First-principles data

binary-encounter-Bethe (BEB) theory on Hartree-Fock orbitals with an ωB97M-V threshold predicts that gaseous PCl5 (name: phosphorus pentachloride) (remark: not checked against measurements) has a Maxwellian electron-impact ionization rate coefficient at Te = 2 eV of 2.6e-16 m³/s, a Maxwellian electron-impact ionization rate coefficient at Te = 3 eV of 2.7e-15 m³/s, a Maxwellian electron-impact ionization rate coefficient at Te = 5 eV of 2e-14 m³/s and a Maxwellian electron-impact ionization rate coefficient at Te = 10 eV of 1.2e-13 m³/s. r²SCAN predicts that an H atom (neighbours Ga at 1.60 Å (which has 3 O), Ga at 2.12 Å (4 O); nearest O at 2.47 and 2.63 Å) at an O vacancy holding one H (charge -1; as H on metal; the missing O was bonded to 2 In and 1 Ga; nearest metals Ga at 2.1 Å, Ga at 2.3 Å, In at 2.6 Å, In at 2.8 Å and In at 3.5 Å) in amorphous InGaZnO4 (remark: such values missed their lab check, which had only other elements; a learned potential made the glass; it may ionize in a larger cell; metals trap two of the electrons, and in HSE06 such forms are almost never as stable as charge +1) has a ²H quadrupole coupling constant C_Q of 0.073 MHz and an electric field gradient asymmetry parameter of 0.08. detailed balance with unit sticking on r2SCAN+rVV10//rev-vdW-DF2 predicts that AlCl₂I* on Al/Co-terminated CoAl(110) (remark: the same calculation in rev-vdW-DF2 missed its lab check on binding energies; a pose with a barely broken bond is lower; some starts fell apart, so it may be short-lived; the slab's lower magnetic state isn't used) has a desorption rate constant at 200 °C, log10(k/s⁻¹) of -10.0, a desorption rate constant at 300 °C, log10(k/s⁻¹) of -5.4 and a desorption rate constant at 400 °C, log10(k/s⁻¹) of -2.1. LDA gives perovskite SrTiO3 with 2 Ca for Sr in 8 formula units (one quasi-random cell, stress-free) (remark: not checked against measurements; the perovskite cell's tilts and polarity may come from its cation order) a total energy relative to the perovskite end members (0.75 SrTiO₃ + 0.25 CaTiO₃) of 55.1 meV per formula unit. r2SCAN+rVV10 gives F-covered InP(110) at a coverage of 4.1 F atoms/nm², starting from the clean surface (cell area 1.47 nm²) (remark: a rebuilt layer, which a real surface needn't reach; this method missed its lab check on level shifts) a valence band maximum of the slab's upper half relative to vacuum of -5.50 eV and a conduction band minimum of the slab's upper half relative to vacuum of -4.00 eV. rev-vdW-DF2 on r2SCAN+rVV10 geometries predicts that lone manganese atom on a free-standing one-layer 1H-WS₂ membrane with one missing S atom in the top face (remark: not checked against measurements; assumes that the spin changes freely) has an Eb(top→bottom) through the sheet, referenced to the landing site of 4.62 eV and an Eb(bottom→top) through the sheet, referenced to the landing site of 2.24 eV. HSE06 ΔSCF gives an O atom (bonded to 2 Si at 1.62 to 1.66 Å with an angle of 121°; 3.3 Å from the defect's centre; 1.8 Å into the Si from the interface) at a Si dangling bond (backed by three Si, a model of the Pb1 centre) (charge +1; 1.4 Å into the Si from the interface) in a stack of Si₄O₅N₂ on (001) silicon (remark: atoms' shifts narrowly missed their lab check; one small model of the interface) an O 1s core-level shift relative to the same atom in the defect-free structure of 0.51 eV. transition-state theory on rev-vdW-DF2//r2SCAN+rVV10 gives the reaction MoCl5 → MoCl4* + Cl* at a full inhibitor layer of thiophene (bound by thiophene → C4H4S*; 2.7 per nm²), less one molecule per cell, on clean W(110) (A = 1.48 nm², P = 10 Pa) (remark: not checked against measurements; with estimated vibrations) a lg(r_net / s⁻¹) per site, competing pathways excluded, T = 250 °C of 4.1, a lg(r_net / s⁻¹) per site, competing pathways excluded, T = 400 °C of 4.1 and a lg(r_net / s⁻¹) per site, competing pathways excluded, T = 550 °C of 4.0. HSE06 (partly with r2SCAN force constants) + T-matrix and Boltzmann transport predicts that interstitial Al in zinc-blende BP [F-43m] (charge +3, no free-carrier scattering, 1e20 defects/cm³) (remark: the same calculation in r2SCAN missed its lab check on dopants that give free carriers; from a small supercell, whose images affect the defect strongly) has a lattice thermal conductivity κL at 300 K with the defect modeled as a massless force-constant perturbation of 336 W/(m·K). r2SCAN+rVV10 predicts that the reaction GeH2(g) + Cl* → GeH2Cl* (insertion in a surface bond) at a surface Ge atom next to Si on Cl-covered Si(001)-2×1 (2.36 nm² cell) has a zero-point vibrational contribution to the activation energy out of the adsorbed precursor state of -0.01 eV, a difference in zero-point energy between the transition state and the separated reactants of 0.10 eV, a ΔZPE_ads before reaction of 0.11 eV and a zero-point vibrational contribution to the energy of reaction, with the separated reactants as the zero of energy and the product as the final state of 0.16 eV. rev-vdW-DF2//r2SCAN+rVV10 gives the reaction Hf-O-H* + Ti(OMe)4 → Hf-O-Ti(OMe)3* + MeOH (next cycle's ligand exchange; following O-H* + HfCl4 → O-HfCl3* + HCl and then O-HfCl3* + H2O → O-HfCl2(OH)* + HCl and then O-HfCl2(OH)* + H2O → O-HfCl(OH)2* + HCl and then O-HfCl(OH)2* + H2O → O-Hf(OH)3* + HCl; the grafted Hf is bonded to one O and one OH of the surface) on α-cristobalite SiO₂(101) with single silanols (one OH per surface Si) at 4.9 per nm² (surface supercell of 1.63 nm²) (remark: r2SCAN+rVV10 missed its lab check on barriers) a ΔE‡ (from the adsorbed state) of 0.82 eV, a transition-state energy relative to the separated reactants of -1.06 eV, a reverse activation energy from the adsorbed products of 0.68 eV and an overall kinetic barrier for reaction and desorption (largest cumulative climb between any state and a later one) of 1.14 eV. ωB97M-V/SMD//B3LYP-D4 gives the second transition state in the aqueous cleavage of the Si-Si bond of SiH3-SiH3 (a cluster model of silicon) by water (helped by ethylenediamine) (3 further explicit waters, etchant at 1 mol/L, associative path; at this point: Si-Si breaks) a Wiberg bond index (WBI) for the Si-Si bond to the departing group of 0.60, an IAO charge on the central Si atom of 0.77 e and an intrinsic atomic orbital (IAO) charge of the departing silicon of -0.02 e.